Simulation summary

When tetragonal WBaO4 is calculated with r2SCAN+U, the rigidity modulus is 26 GPa and the elastic modulus (E) is 69 GPa.
When GaIrRe2Ge4 (P-4n2) is calculated with r²SCAN, the rigidity modulus is 95 GPa and the elastic modulus (E) is 244 GPa.